the reaction Ru(Me-amd)2(CO)2* → Ru(Me-amd)2(CO)* + CO* on Ru(10-15) precovered with 10.6 B per nm² (1.69 nm² cell, Me-amd: N,N'-dimethylacetamidinate) was studied in harmonic transition-state theory on r2SCAN+rVV10//rev-vdW-DF2 (remark: the same calculation in rev-vdW-DF2 missed its lab check on clean surfaces' barriers; the surface itself rearranges; a bond is so stretched that an adsorbate may be little more than its pieces; the barrier may be far too high, as the path may not begin at the reactant's lowest pose; the saddle has no imaginary mode on a rigid slab; the search may have missed a lower arrangement of the layer; may be too fast, as any rise to the separated fragments isn't counted), where its base-10 logarithm of the forward reaction rate constant in s⁻¹ at 200 °C equals 9.0, its base-10 logarithm of the forward reaction rate constant in s⁻¹ at 300 °C equals 9.6 and its base-10 logarithm of the forward reaction rate constant in s⁻¹ at 400 °C equals 10.0.
6L WS2 with AbA/CaC/BcB/CaC/AbA/BcB stacking (stacking order: bottom → top, anions: uppercase) was studied in rev-vdW-DF2 (remark: not checked against measurements), where its a (constrained to the monolayer lattice constant a_ML) equals 3.170 Å, its electrostatic potential jump from the vacuum below to the vacuum above equals -61.1 mV and its 2D electric polarization along the upward surface normal equals -0.541 pC/m.
Within r2SCAN on HSE06 geometries, Ca replacing Y next to Al replacing Y in cubic yttria (charge 0, spin 1/2, on the Y site with 6 O at a mean 2.28 Å and the Y site with 6 O at a mean 2.28 Å, about C1 symmetry, nucleus: O with 1 Al at 1.88 Å and 3 Y at 2.40 to 2.59 Å, 2.72 Å from the atom with the most spin) (remark: a lower, rearranged state exists) is found to have a ¹⁷O quadrupolar coupling constant C_Q of -2.28 MHz and a N↑ − N↓ in the atom's Voronoi cell of 0.127 electrons.
The ligand transfer Cl* + Si(CH3)3(NMe2) → NMe2* + SiCl(CH3)3, which hands NMe2 to a top Mg atom (originally bonded to 5 Cl) on (10-14)-oriented MgCl2 surface (cell area 1.56 nm²) was studied in rev-vdW-DF2//r2SCAN+rVV10 (remark: r2SCAN+rVV10 missed its lab check on barriers; includes a rearrangement after desorption), where its maximum energy climb along the path through desorption, from any state to a later one equals 2.16 eV.
Within DD-r2SCAN, Sc replacing Si next to Mg replacing Si in 4H-silicon carbide (energetically preferred configuration in each charge state) (remark: the spin is unsure; not checked against measurements) is found to have a relaxation volume in charge state +1 with the Fermi level at the valence band maximum of 16.8 Å³, a relaxation volume for q = +1, E_F at the CBM of 17.3 Å³, a biaxial strain coefficient of the formation energy ((001) plane, tensile strain positive) in charge state +1, Fermi energy at the valence-band maximum of -554 meV/%, a strain sensitivity of the defect formation energy under [100] uniaxial tensile stress, signed minimum over orientations (q = +1, Fermi level at VBM) of -224 meV/% and an upper limit over orientations of the formation energy vs. tensile strain slope, uniaxial stress along [100], charge +1, Fermi energy at the valence band edge of -220 meV/%.
an m-Hf0.5Zr0.5O2 (011) slab in vacuum (P21/c, 8 cation layers) (interleaved Hf and Zr planes, each face modified by 1 replacement(s) of one O with 2 Cl per 38 Å² cell) was studied in r2SCAN+rVV10 (remark: not checked against measurements), where its Δd_7,8/d_bulk (cation layers counted from the higher-vacuum-level face) equals -4.2 %.
A C atom (in C8H21N2Si; bonded to 2 H, C and N; one of 4 alike) of reacted SiH2(NEt2)2 (split into C8H21N2Si (on N and Si) and H (on Si)) on bare β-Si3N4(0001) (coverage 0.67 per nm²) was studied in HSE06 ΔSCF on r2SCAN+rVV10 geometries (remark: its lab check passed, but had no case like this; the surface is metastable, as it has a lower form; other products may be lower), where its C 1s core ionization energy (relative to the vacuum level of the surface with no adsorbate, calibrated using one experimental peak) equals 291.82 eV.
Within rev-vdW-DF2, an ordered monolayer of the thiol C6H5F9S (R-SH → RS* + H*, R = 1H,1H,2H,2H-perfluorohexyl, H* on a surface anion) on pristine anatase TiO2(101) (surface density 2.58 molecules per nm², 1 in each cell) (remark: this kind of calculation missed its lab check; such tilts were far too large; protons moved, so the layer isn't quite the equation's product) is found to have a chain tilt θ_t away from the perpendicular to the surface of 57 deg.
Within r2SCAN meta-GGA, an extra Ru atom in amorphous TiSi2O6 (charge -1, Fermi level at mid-gap, mean over cells' lowest sites) (remark: not checked against measurements; a learned potential made the glass) is found to have an E_sol vs. bulk Ru of 5.17 eV and a solution energy relative to a free Ru atom of -1.11 eV.
Within r2SCAN meta-GGA, Au_Ti substitutional defect in amorphous TiN (sample mean, one value per site) (remark: not checked against measurements; a learned potential made the glass; some hops differ from the host atom's; other atoms move most in some hops; some hops don't start from their lowest state; only 2 sites gave a value; sites were chosen for an easy hop of the host's atom) is found to have a difference in vacancy-mediated diffusion activation energy from Ti self-diffusion, taken as barrier difference less vacancy binding energy of -1.34 eV.
Cr replacing La in hexagonal lanthana (net spin moment: 2 μB for charge +1, 3 μB for charge 0) was studied in HSE06 hybrid DFT (remark: the host also self-traps holes; such energies were too low in their lab check), where its vertical emission energy for radiative capture of a hole by the defect in charge state 0 equals 1.23 eV and its vertical photoionization energy for hole emission from charge state +1 equals 4.51 eV.
Within RPBE ΔSCF on r2SCAN+rVV10 geometries, a C atom (in C3H9Si; bonded to 3 H and Si; one of 3 alike) of the adsorbed product of the step SiMe3(NHSiMe3) → SiMe3* + NHSiMe3* on bare TiN(100) (coverage 0.86 per nm²) (remark: its lab check passed, but had no case like this; the program warned about the relaxation's electronic state; the product may have lower forms; the hole is probably overscreened in this small cell) is found to have a BE(C 1s) relative to the Fermi edge with single-line experimental calibration of 285.30 eV.
A N vacancy next to Be replacing Al in wurtzite aluminum nitride (charge +2, Cs symmetry, atom: the defect's Be, with 3 N as neighbours) was studied in RPBE at r2SCAN's lattice, where its highest single-atom vibrational wavenumber in a 72-site cell with one k-point and all other atoms frozen equals 713 1/cm.
Within binary-encounter-Bethe (BEB) theory on G0W0 levels//ωB97X-D3(BJ), gaseous SnCl2(SMe2) (name: dichloro(dimethyl sulfide)tin) (remark: not checked against measurements) is found to have an electron energy at the peak of the ionisation cross section of 64 eV.
The reaction Si-O + NH3 → Si-NH2 + H-O of one molecule with one Si-O bond in amorphous CaMgSi2O6 (at one 1.6 Å bond picked as typical, with the attacked Si bonded to 4 O, and the leaving O to 1 Si, 1 Mg and 1 Ca at angles of 118° and 144° to the bond) was studied in rev-vdW-DF2 on r2SCAN+rVV10 geometries (remark: the same calculation in r2SCAN+rVV10 missed its lab check on reaction energies; a learned potential made the glass; other bonds change too; the search is unsure in glasses with a metal), where its product-state energy with the free molecule plus empty glass as the zero of energy (negative = more stable) equals 1.06 eV.
Within G0W0@ωB97X-D3(BJ)//ωB97X-D3(BJ), gaseous GaMe(SiMe3) (name: methyl(trimethylsilyl)gallium) (remark: not checked against measurements) is found to have an ionisation energy of occupied level 13, counted from the highest, degenerate levels grouped of 22.0 eV, an ionisation energy of occupied level 14, counted from the highest, degenerate levels grouped of 22.9 eV and an ionisation energy of occupied level 15, counted from the highest, degenerate levels grouped of 25.3 eV.
Within DFT (PBEsol), the antipolar Pbca phase of HfO2 with 3.12% cation-site Al and 1.56% anion-site H substitution (0 GPa, Hf31AlO63H quasirandom supercell, single configuration) (remark: not checked against measurements) is found to have a calculated bandgap energy (counting any defect levels) of 4.18 eV.
Within PBE0-D3(BJ) on r2SCAN+rVV10 geometries, the reaction Na-O + HF → Na-F + H-O of one molecule with one Na-O bond in non-crystalline Na2Si2O5 (for cleavage of one typical Na–O bond of length 2.23 Å, Na center bound to 5 O, departing O bound to 1 Si and 3 Na, angles at O of 97°, 97° and 134° to the bond) (remark: the same calculation in r2SCAN+rVV10 missed its lab check on reaction energies; a learned potential made the glass; other bonds change too; the search is unsure in glasses with a metal; the molecule falls apart with no barrier; the attacked bond doesn't fully break) is found to have a product-state energy with the free molecule plus empty glass as the zero of energy (negative = more stable) of -0.89 eV.
Sc replacing Al in alpha-aluminum oxide (R-3c, No. 167) (energetically preferred configuration in each charge state) was studied in HSEsol (remark: not checked against measurements), where its relaxation volume in charge state +1 with the Fermi level at the valence band maximum equals 9.1 Å³ and its relaxation volume for q = +1, E_F at the CBM equals 17.1 Å³.
Interstitial W in Al2SbAs (P-4m2, No. 115) (alloy with ordered site occupancies) was studied in DD-RSH-CAM (remark: a lower state may be missing; this method missed its lab check on levels), where its ZPL energy for hole capture by the 0 charge state equals 0.93 eV, its E_rel (h⁺ capture at q = 0) equals 0.12 eV, its mean phonon energy E_ph for capture of a hole by the 0 charge state equals 33 meV, its lower limit of the Huang-Rhys parameter for hole capture at q = 0 equals 3.7, its classical barrier ΔE_b for non-radiative hole capture in the 0 charge state equals 1.31 eV and its peak photon energy emitted if hole capture by the 0 charge state is radiative equals 0.80 eV.
Within HSE06 (relaxed in HSE06), Cl on O's site in amorphous Ga-Zn oxide (Ga:Zn = 1:1) (at an O site originally bonded to Ga at 1.83 Å, Ga at 1.84 Å, Zn at 1.98 Å) (remark: a learned potential made the glass; not checked against measurements; one site in one model; includes a lasting rearrangement of the glass) is found to have a Fermi level, counted upwards from the conduction band minimum, at which the ion takes two electrons and parts into a neutral O vacancy and a distant ion (charge +1) of -0.05 eV.
CH2CHCHC adsorbed on the Ir(100) surface was studied in rev-vdW-DF2, where its shortest adsorbate-to-substrate C–Ir bond distance equals 2.00 Å, its largest C-C bond length inside the adsorbate equals 1.51 Å and its intramolecular C–H bond length of the adsorbed species equals 1.10 Å.
Within r2SCAN with spin–orbit coupling + Boltzmann transport, C14 YOs2 (P63/mmc) (remark: the same calculation in r2SCAN missed its lab check; the phonons aren't converged; the lattice has imaginary phonons at 295 K in one or more functionals; the mean free path is too short for Boltzmann transport to be reliable) is found to have a ρ_ph along the a axis at 295 K of 157 μΩ-cm, a phonon-limited electrical resistivity along c at 295 K of 87.9 μΩ-cm and a direction-averaged phonon-limited resistivity at 295 K of 124 μΩ-cm.
Within LAK on r2SCAN geometries, a Zn atom (bonded to 4 O; 3.85 Å from the defect) at interstitial H (charge +1; as a hydroxyl; nearest metals Zn at 2.4 Å, Zn at 2.4 Å, Zn at 2.5 Å, Zn at 2.5 Å and Zn at 2.7 Å) in a-Ga-Zn-O (cation ratio Ga:Zn = 1:5) (remark: such values missed their lab check; a learned potential made the glass) is found to have a ⁶⁷Zn quadrupolar coupling constant C_Q of -6.8 MHz.